Relaxed structures from a DFT study of CHCHCHCC adsorbed on Ir(100)

They can include metastable forms and reference structures, such as a clean host or a free molecule. Learned potentials proposed many of the starting structures, and made any amorphous part.

A slab (C5H3Ir80), relaxed in rev-vdW-DF2 with the first 48 atoms held:
88
Lattice="10.9144 0 0 0 10.9144 0 0 0 25" pbc="T T F"
Ir 0 0 6
Ir 2.729 0 6
Ir 5.457 0 6
Ir 8.186 0 6
Ir 0 2.729 6
Ir 2.729 2.729 6
Ir 5.457 2.729 6
Ir 8.186 2.729 6
Ir 0 5.457 6
Ir 2.729 5.457 6
Ir 5.457 5.457 6
Ir 8.186 5.457 6
Ir 0 8.186 6
Ir 2.729 8.186 6
Ir 5.457 8.186 6
Ir 8.186 8.186 6
Ir 1.364 1.364 7.929
Ir 4.093 1.364 7.929
Ir 6.822 1.364 7.929
Ir 9.55 1.364 7.929
Ir 1.364 4.093 7.929
Ir 4.093 4.093 7.929
Ir 6.822 4.093 7.929
Ir 9.55 4.093 7.929
Ir 1.364 6.822 7.929
Ir 4.093 6.822 7.929
Ir 6.822 6.822 7.929
Ir 9.55 6.822 7.929
Ir 1.364 9.55 7.929
Ir 4.093 9.55 7.929
Ir 6.822 9.55 7.929
Ir 9.55 9.55 7.929
Ir 0 0 9.859
Ir 2.729 0 9.859
Ir 5.457 0 9.859
Ir 8.186 0 9.859
Ir 0 2.729 9.859
Ir 2.729 2.729 9.859
Ir 5.457 2.729 9.859
Ir 8.186 2.729 9.859
Ir 0 5.457 9.859
Ir 2.729 5.457 9.859
Ir 5.457 5.457 9.859
Ir 8.186 5.457 9.859
Ir 0 8.186 9.859
Ir 2.729 8.186 9.859
Ir 5.457 8.186 9.859
Ir 8.186 8.186 9.859
Ir 4.09 1.348 11.83
Ir 1.367 1.356 11.815
Ir 6.821 1.359 11.816
Ir 9.557 1.359 11.809
Ir 1.364 4.099 11.81
Ir 4.094 4.083 11.805
Ir 6.827 4.097 11.818
Ir 9.556 4.099 11.816
Ir 1.353 6.825 11.793
Ir 4.093 6.823 11.809
Ir 6.83 6.824 11.8
Ir 9.549 6.818 11.813
Ir 4.092 9.544 11.841
Ir 1.371 9.552 11.82
Ir 6.808 9.56 11.834
Ir 9.552 9.55 11.813
Ir 8.226 2.727 13.627
Ir 10.91 2.729 13.628
Ir 0.004 5.467 13.635
Ir 8.185 5.463 13.639
Ir 5.47 8.148 13.638
Ir -0.001 8.182 13.633
Ir 2.708 8.158 13.627
Ir 8.19 8.182 13.636
Ir 0.005 10.906 13.639
Ir 8.209 10.909 13.64
Ir 2.697 0.002 13.722
Ir 2.634 2.708 13.707
Ir 5.587 2.704 13.708
Ir 2.712 5.464 13.742
Ir 5.466 5.456 13.747
Ir 5.523 10.88 13.772
C 4.07 4.523 14.833
C 4 3.129 15.137
C 3.962 10.824 15.3
C 4.926 0.826 15.827
C 4.984 2.287 15.759
H 3.892 9.886 15.867
H 5.677 2.759 16.465
H 5.59 0.41 16.594

A slab (C5H3Ir80), relaxed in rev-vdW-DF2 with the first 48 atoms held:
88
Lattice="10.9144 0 0 0 10.9144 0 0 0 25" pbc="T T F"
Ir 0 0 6
Ir 2.729 0 6
Ir 5.457 0 6
Ir 8.186 0 6
Ir 0 2.729 6
Ir 2.729 2.729 6
Ir 5.457 2.729 6
Ir 8.186 2.729 6
Ir 0 5.457 6
Ir 2.729 5.457 6
Ir 5.457 5.457 6
Ir 8.186 5.457 6
Ir 0 8.186 6
Ir 2.729 8.186 6
Ir 5.457 8.186 6
Ir 8.186 8.186 6
Ir 1.364 1.364 7.929
Ir 4.093 1.364 7.929
Ir 6.822 1.364 7.929
Ir 9.55 1.364 7.929
Ir 1.364 4.093 7.929
Ir 4.093 4.093 7.929
Ir 6.822 4.093 7.929
Ir 9.55 4.093 7.929
Ir 1.364 6.822 7.929
Ir 4.093 6.822 7.929
Ir 6.822 6.822 7.929
Ir 9.55 6.822 7.929
Ir 1.364 9.55 7.929
Ir 4.093 9.55 7.929
Ir 6.822 9.55 7.929
Ir 9.55 9.55 7.929
Ir 0 0 9.859
Ir 2.729 0 9.859
Ir 5.457 0 9.859
Ir 8.186 0 9.859
Ir 0 2.729 9.859
Ir 2.729 2.729 9.859
Ir 5.457 2.729 9.859
Ir 8.186 2.729 9.859
Ir 0 5.457 9.859
Ir 2.729 5.457 9.859
Ir 5.457 5.457 9.859
Ir 8.186 5.457 9.859
Ir 0 8.186 9.859
Ir 2.729 8.186 9.859
Ir 5.457 8.186 9.859
Ir 8.186 8.186 9.859
Ir 6.821 1.346 11.808
Ir 1.365 1.361 11.823
Ir 4.095 1.352 11.83
Ir 9.548 1.352 11.829
Ir 1.365 4.096 11.822
Ir 4.086 4.102 11.813
Ir 6.822 4.098 11.785
Ir 9.558 4.102 11.813
Ir 1.364 6.817 11.817
Ir 4.084 6.822 11.804
Ir 6.822 6.825 11.812
Ir 9.559 6.822 11.805
Ir 4.097 9.549 11.828
Ir 6.822 9.537 11.831
Ir 9.547 9.549 11.827
Ir 1.365 9.55 11.817
Ir 0.007 2.726 13.634
Ir 2.723 2.726 13.635
Ir 0 5.463 13.64
Ir 2.729 5.463 13.64
Ir 0.002 8.182 13.638
Ir 2.727 8.182 13.638
Ir 5.444 8.165 13.633
Ir 8.2 8.165 13.633
Ir 0.002 10.907 13.645
Ir 2.727 10.907 13.645
Ir 5.43 2.713 13.658
Ir 8.215 2.713 13.657
Ir 5.453 5.456 13.736
Ir 8.191 5.457 13.736
Ir 5.47 10.91 13.714
Ir 8.174 10.91 13.714
C 6.823 4.472 14.831
C 6.821 3.107 15.205
C 6.822 10.888 15.357
H 6.821 9.873 15.777
C 6.831 0.952 16.426
C 6.832 2.328 16.398
H 6.838 0.512 17.43
H 6.841 2.865 17.352

A slab (C5H3Ir80), relaxed in rev-vdW-DF2 with the first 48 atoms held:
88
Lattice="10.9144 0 0 0 10.9144 0 0 0 25" pbc="T T F"
Ir 0 0 6
Ir 2.729 0 6
Ir 5.457 0 6
Ir 8.186 0 6
Ir 0 2.729 6
Ir 2.729 2.729 6
Ir 5.457 2.729 6
Ir 8.186 2.729 6
Ir 0 5.457 6
Ir 2.729 5.457 6
Ir 5.457 5.457 6
Ir 8.186 5.457 6
Ir 0 8.186 6
Ir 2.729 8.186 6
Ir 5.457 8.186 6
Ir 8.186 8.186 6
Ir 1.364 1.364 7.929
Ir 4.093 1.364 7.929
Ir 6.822 1.364 7.929
Ir 9.55 1.364 7.929
Ir 1.364 4.093 7.929
Ir 4.093 4.093 7.929
Ir 6.822 4.093 7.929
Ir 9.55 4.093 7.929
Ir 1.364 6.822 7.929
Ir 4.093 6.822 7.929
Ir 6.822 6.822 7.929
Ir 9.55 6.822 7.929
Ir 1.364 9.55 7.929
Ir 4.093 9.55 7.929
Ir 6.822 9.55 7.929
Ir 9.55 9.55 7.929
Ir 0 0 9.859
Ir 2.729 0 9.859
Ir 5.457 0 9.859
Ir 8.186 0 9.859
Ir 0 2.729 9.859
Ir 2.729 2.729 9.859
Ir 5.457 2.729 9.859
Ir 8.186 2.729 9.859
Ir 0 5.457 9.859
Ir 2.729 5.457 9.859
Ir 5.457 5.457 9.859
Ir 8.186 5.457 9.859
Ir 0 8.186 9.859
Ir 2.729 8.186 9.859
Ir 5.457 8.186 9.859
Ir 8.186 8.186 9.859
Ir 1.386 1.358 11.838
Ir 4.095 1.36 11.813
Ir 6.83 1.378 11.815
Ir 9.563 1.366 11.824
Ir 1.364 4.088 11.803
Ir 4.092 4.098 11.814
Ir 6.835 4.11 11.795
Ir 9.556 4.082 11.814
Ir 1.344 6.8 11.791
Ir 4.104 6.814 11.821
Ir 6.812 6.834 11.832
Ir 9.54 6.818 11.803
Ir 1.361 9.549 11.807
Ir 6.817 9.548 11.822
Ir 4.087 9.55 11.82
Ir 9.553 9.553 11.812
Ir 8.22 0.002 13.629
Ir 0.013 2.729 13.64
Ir 8.19 2.741 13.638
Ir 2.714 5.448 13.627
Ir 5.466 5.458 13.642
Ir 8.188 5.462 13.632
Ir 10.913 5.452 13.63
Ir 2.7 8.132 13.624
Ir 8.194 8.182 13.645
Ir 10.888 8.163 13.622
Ir 0.005 10.903 13.644
Ir 5.571 0.002 13.699
Ir 5.499 2.781 13.737
Ir 5.415 8.228 13.733
Ir 2.716 2.705 13.752
Ir 2.631 10.782 13.969
C 4.142 1.936 14.874
C 4.108 0.564 15.19
C 3.05 9.175 15.297
C 4.508 9.13 15.633
C 5.021 10.508 15.752
H 2.34 9.05 16.129
H 4.817 8.414 16.406
H 5.813 10.777 16.458

A slab (C5H3Ir80), relaxed in rev-vdW-DF2 with the first 48 atoms held:
88
Lattice="10.9144 0 0 0 10.9144 0 0 0 25" pbc="T T F"
Ir 0 0 6
Ir 2.729 0 6
Ir 5.457 0 6
Ir 8.186 0 6
Ir 0 2.729 6
Ir 2.729 2.729 6
Ir 5.457 2.729 6
Ir 8.186 2.729 6
Ir 0 5.457 6
Ir 2.729 5.457 6
Ir 5.457 5.457 6
Ir 8.186 5.457 6
Ir 0 8.186 6
Ir 2.729 8.186 6
Ir 5.457 8.186 6
Ir 8.186 8.186 6
Ir 1.364 1.364 7.929
Ir 4.093 1.364 7.929
Ir 6.822 1.364 7.929
Ir 9.55 1.364 7.929
Ir 1.364 4.093 7.929
Ir 4.093 4.093 7.929
Ir 6.822 4.093 7.929
Ir 9.55 4.093 7.929
Ir 1.364 6.822 7.929
Ir 4.093 6.822 7.929
Ir 6.822 6.822 7.929
Ir 9.55 6.822 7.929
Ir 1.364 9.55 7.929
Ir 4.093 9.55 7.929
Ir 6.822 9.55 7.929
Ir 9.55 9.55 7.929
Ir 0 0 9.859
Ir 2.729 0 9.859
Ir 5.457 0 9.859
Ir 8.186 0 9.859
Ir 0 2.729 9.859
Ir 2.729 2.729 9.859
Ir 5.457 2.729 9.859
Ir 8.186 2.729 9.859
Ir 0 5.457 9.859
Ir 2.729 5.457 9.859
Ir 5.457 5.457 9.859
Ir 8.186 5.457 9.859
Ir 0 8.186 9.859
Ir 2.729 8.186 9.859
Ir 5.457 8.186 9.859
Ir 8.186 8.186 9.859
Ir 1.364 1.358 11.813
Ir 4.105 1.362 11.814
Ir 6.829 1.375 11.798
Ir 9.545 1.364 11.807
Ir 1.37 4.086 11.811
Ir 4.098 4.093 11.819
Ir 6.812 4.098 11.815
Ir 9.542 4.091 11.798
Ir 1.358 6.81 11.815
Ir 4.085 6.837 11.84
Ir 6.823 6.823 11.812
Ir 9.548 6.823 11.816
Ir 1.356 9.539 11.831
Ir 4.086 9.549 11.801
Ir 6.827 9.547 11.815
Ir 9.546 9.553 11.822
Ir 8.191 0.013 13.633
Ir 10.903 0.018 13.633
Ir 2.728 2.724 13.628
Ir 5.465 2.733 13.637
Ir 8.189 2.735 13.631
Ir 10.912 2.726 13.631
Ir 2.726 5.431 13.631
Ir 10.894 5.417 13.621
Ir 5.462 5.464 13.64
Ir 8.181 5.457 13.633
Ir 8.186 8.18 13.639
Ir 2.719 0.034 13.687
Ir 5.498 0.038 13.732
Ir 5.435 8.194 13.739
Ir 10.887 8.175 13.693
Ir 2.651 8.092 13.893
C 4.585 9.636 14.854
C 3.235 9.541 15.243
C 1.183 7.923 15.378
H 0.973 6.911 15.769
C 1.294 8.931 16.421
C 2.391 9.745 16.388
H 2.633 10.493 17.146
H 0.562 8.964 17.233
